When the gas-phase reaction [GaMe]2 → 2 GaMe is calculated with a collision-limit estimate on r²SCAN-D4//PBE0-D3(BJ) (remark: not checked against measurements), the log10 of an upper bound on the high-pressure rate constant in s⁻¹ at 200 °C is 10.5, the log10 of an upper bound on the high-pressure rate constant in s⁻¹ at 300 °C is 11.5 and the log10 of an upper bound on the high-pressure rate constant in s⁻¹ at 400 °C is 12.2. We ran a collision-limit estimate on CCSD(T)//PBE0-D3(BJ) on the gas-phase reaction Ti(NHEt)(NMe2)3 → Ti(NMe2)3 + NHEt (remark: not checked against measurements) and found that its log10 of an upper bound on the high-pressure rate constant in s⁻¹ at 200 °C is -21.5, its log10 of an upper bound on the high-pressure rate constant in s⁻¹ at 300 °C is -14.3 and its log10 of an upper bound on the high-pressure rate constant in s⁻¹ at 400 °C is -9.3. We ran a collision-limit estimate on ωB97M(2)//PBE0-D3(BJ) on the gas-phase reaction Ti(NMe2)3(NC4H8) → Ti(NMe2)3 + NC4H8 (NC4H8: pyrrolidino) (remark: not checked against measurements) and found that its log10 of an upper bound on the high-pressure rate constant in s⁻¹ at 200 °C is -18.1, its log10 of an upper bound on the high-pressure rate constant in s⁻¹ at 300 °C is -11.6 and its log10 of an upper bound on the high-pressure rate constant in s⁻¹ at 400 °C is -6.9. We ran a collision-limit estimate on ωB97M(2)//PBE0-D3(BJ) on the gas-phase reaction MoCl2(NH2)3 → MoCl(NH2)3 + Cl (remark: not checked against measurements; a ground state's spin is unsure) and found that its log10 of an upper bound on the high-pressure rate constant in s⁻¹ at 200 °C is -18.7, its log10 of an upper bound on the high-pressure rate constant in s⁻¹ at 300 °C is -12.3 and its log10 of an upper bound on the high-pressure rate constant in s⁻¹ at 400 °C is -7.8. We ran a collision-limit estimate on ωB97M(2)//PBE0-D3(BJ) on the gas-phase reaction GaCl(OH)2 → GaCl(OH) + OH (remark: not checked against measurements) and found that its log10 of an upper bound on the high-pressure rate constant in s⁻¹ at 200 °C is -28.4, its log10 of an upper bound on the high-pressure rate constant in s⁻¹ at 300 °C is -20.2 and its log10 of an upper bound on the high-pressure rate constant in s⁻¹ at 400 °C is -14.5. When the gas-phase reaction LaCp3 → LaCp2 + Cp is calculated with a collision-limit estimate on ωB97M-V//PBE0-D3(BJ) (remark: not checked against measurements), the log10 of an upper bound on the high-pressure rate constant in s⁻¹ at 200 °C is -27.4, the log10 of an upper bound on the high-pressure rate constant in s⁻¹ at 300 °C is -19.1 and the log10 of an upper bound on the high-pressure rate constant in s⁻¹ at 400 °C is -13.3. When the gas-phase reaction ZrCl3(NHMe) → ZrCl3 + NHMe is calculated with a collision-limit estimate on ωB97M(2)//PBE0-D3(BJ) (remark: not checked against measurements), the log10 of an upper bound on the high-pressure rate constant in s⁻¹ at 200 °C is -25.1, the log10 of an upper bound on the high-pressure rate constant in s⁻¹ at 300 °C is -17.5 and the log10 of an upper bound on the high-pressure rate constant in s⁻¹ at 400 °C is -12.2. When the gas-phase reaction Ge(NHtBu)4 → Ge(NHtBu)3 + NHtBu is calculated with a collision-limit estimate on r²SCAN-D4//PBE0-D3(BJ) (remark: not checked against measurements), the log10 of an upper bound on the high-pressure rate constant in s⁻¹ at 200 °C is -9.7, the log10 of an upper bound on the high-pressure rate constant in s⁻¹ at 300 °C is -4.4 and the log10 of an upper bound on the high-pressure rate constant in s⁻¹ at 400 °C is -0.7. When the gas-phase reaction Y(vinyl)3 → Y(vinyl)2 + vinyl is calculated with a collision-limit estimate on ωB97M(2)//PBE0-D3(BJ) (remark: not checked against measurements), the log10 of an upper bound on the high-pressure rate constant in s⁻¹ at 200 °C is -18.5, the log10 of an upper bound on the high-pressure rate constant in s⁻¹ at 300 °C is -11.9 and the log10 of an upper bound on the high-pressure rate constant in s⁻¹ at 400 °C is -7.3. When the gas-phase reaction AlMeCl2(thf) → AlMeCl2 + THF (thf: tetrahydrofuran) is calculated with a collision-limit estimate on r²SCAN-D4//PBE0-D3(BJ) (remark: not checked against measurements), the log10 of an upper bound on the high-pressure rate constant in s⁻¹ at 200 °C is 4.3, the log10 of an upper bound on the high-pressure rate constant in s⁻¹ at 300 °C is 6.8 and the log10 of an upper bound on the high-pressure rate constant in s⁻¹ at 400 °C is 8.5. When the gas-phase reaction HfBr3 → HfBr2 + Br is calculated with a collision-limit estimate on r²SCAN-D4//PBE0-D3(BJ) (remark: not checked against measurements), the log10 of an upper bound on the high-pressure rate constant in s⁻¹ at 200 °C is -34.2, the log10 of an upper bound on the high-pressure rate constant in s⁻¹ at 300 °C is -25.4 and the log10 of an upper bound on the high-pressure rate constant in s⁻¹ at 400 °C is -19.2. We ran a collision-limit estimate on ωB97M(2)//PBE0-D3(BJ) on the gas-phase reaction Ag(hfac)(NCMe) → Ag(hfac) + MeCN (NCMe: acetonitrile, hfac: hexafluoroacetylacetonato) (remark: not checked against measurements) and found that its log10 of an upper bound on the high-pressure rate constant in s⁻¹ at 200 °C is 5.5, its log10 of an upper bound on the high-pressure rate constant in s⁻¹ at 300 °C is 7.4 and its log10 of an upper bound on the high-pressure rate constant in s⁻¹ at 400 °C is 8.8.